Calculations on ZrTiS4 (P2/m) with HSE06 hybrid DFT yield a theoretical band gap of 1.1 eV.